First-principles data

We ran PET-MAD-S 1.6 (machine-learned potential) on Ge₈S₃Se₄Te [No. 123] and found that its enthalpy of formation is -0.11 eV atom⁻¹.
We ran r2SCAN meta-GGA on NbSn3S5Se3 [Cm] (at 2 GPa) and found that its maximum distance from Nb to its first-shell neighbors is 2.762 Å and its volumetric change is -4.554 %.
We ran PET-OMAD-S+D3(BJ) (machine-learned potential) on Cu₂S₂SeSn [No. 36] and found that its volume is 19.8 Å^3/atom.
When Ge₂STe [No. 38] is calculated with r²SCAN+rVV10, the computed electronic band gap is 0.21 eV.
We ran HSE06+D3 on C₄H₅ClN₂O₄ [No. 14] (pressurized to 4.5 GPa) and found that its maximum distance from Cl to its first-shell neighbors is 1.432 Å and its volumetric change is -14.75 %.
We ran r2SCAN meta-GGA on VPO5 [P4/nmm] (started as P4/n) and found that its mass per unit volume is 3.322 g cm⁻³, its average nearest-neighbor distance is 1.548 Å, its unit cell dimension a is 6.187 Å and its min. NN distance for V is 1.584 Å.
We ran DFT (PBEsol) on Cl₂FeH₄O₂ [No. 12] (+3% [001] uniaxial strain, lateral dimensions fixed) (remark: doubtful) and found that its strain energy is 1.106 meV atom⁻¹.
When MgRuCuZn [Pmmm] (+3.6% biaxial strain in the (001) plane) is calculated with WC, the N(E) within ~0.2 eV of EF is 0.507 states/eV per atom, the average electron speed at the Fermi level is 3.810 10⁵ m/s, the strain energy is 24.51 meV atom⁻¹ and the mean in-plane normal stress in the tension-positive convention is 7.243 GPa.
When AuGe₂Pd₈ [No. 12] is calculated with r2SCAN meta-GGA, the N(E) within ~0.4 eV of EF is 0.428 states/eV per atom.
When GaIn₂N₄Sb [No. 38] is calculated with PET-OMat-S (machine-learned potential) (remark: without LO-TO splitting), the maximum zone-center phonon frequency (no LO-TO splitting) is 600 cm-1.
When Cd₄Hg₂S₂SeTe₃ [No. 8] is calculated with Stillinger-Weber (force field), the incompressibility is 48 GPa.
When Ca4ZnCu5Ga2 [Amm2] is calculated with DFT (PBEsol), the N(E) within ~0.4 eV of EF is 0.442 states/eV per atom.
We ran PET-MAD-S 1.6 (machine-learned potential) on B1 beryllium monoxide and found that its ΔE (vs. P42/mnm phase) is 482.8 meV atom⁻¹.
When La₂Pd₂Tl [No. 127] is calculated with MACE-MPA-0 (machine-learned potential), the incompressibility is 62 GPa.
We ran DFT (PBEsol) on AlH₅Li₂ [No. 123] (remark: without LO-TO splitting) and found that its maximum zone-center phonon frequency (no LO-TO splitting) is 2295 cm-1.
When BiCd₄P₂Rb [No. 166] is calculated with DFT (PBEsol), the volume is 27.3 Å^3/atom.
We ran r2SCAN meta-GGA on Ge13C [Imm2] and found that its enthalpy of formation is 0.16 eV atom⁻¹.
We ran r2SCAN meta-GGA on IrRh₈RuV₂ [No. 12] (shear strain of +3.6% between the [100] and [010] directions) and found that its average nearest-neighbor distance is 2.628 Å, its shortest V–neighbor distance in the first coordination shell is 2.631 Å and its maximum distance from V to its first-shell neighbors is 2.727 Å.
When Pb₅S₅Se₂Zn₂ [No. 8] is calculated with DFT (PBEsol), the enthalpy of formation is -0.52 eV atom⁻¹.
When IrSn₂ [No. 225] ((110) biaxial strain, ε = -0.75%) is calculated with HSE06 hybrid DFT, the N(E) within ~0.2 eV of EF is 0.342 states/eV per atom and the average electron speed at the Fermi level is 8.989 10⁵ m/s.
When MgSe [R3m] is calculated with N12, the electron band mass is 0.20 m₀.
We ran DFT (PBEsol) on CInNb₃ [No. 63] and found that its enthalpy of formation is -0.36 eV atom⁻¹.
When HgMg₂O₃ [No. 10] is calculated with r²SCAN-L, the N(E) within ~0.4 eV of EF is 0.127 states/eV per atom.
We ran HSE03 on Mg₂O₁₂Pd₂SeTe [No. 5] and found that its computed electronic band gap is 3.21 eV.